First-principles data

DFT (r2SCAN) predicts that an O atom (bonded to 3 Ga; 3.77 Å from the defect) at interstitial H (charge +1; as a hydroxyl; nearest metals Ga at 2.4 Å, Ga at 2.6 Å, Ga at 2.6 Å, Ga at 3.1 Å and Ga at 3.4 Å) in Ga2O3 (amorphous) (remark: not checked against measurements; a learned potential made the glass; includes a lasting rearrangement of the glass; without the cell's charged background, about 0.2 eV higher per unit of positive charge; with the core hole its sign may differ) has an initial-state O 1s binding-energy shift (relative to its element's mean in the defect-free film) of 0.66 eV and an initial-state O 1s binding-energy shift (relative to the same atom without the defect) of 0.19 eV.
ωB97M-V/SMD//B3LYP-D4 with no outer waters gives [TeO2F2(OH)2]2− in water (octahedral, S = 0) a HOMO energy of -10.038 eV, a LUMO energy (may be a diffuse state) of 0.218 eV, a continuum solvation energy of -919.2 kJ/mol and a dipole moment (about the center of mass) of 5.33 D.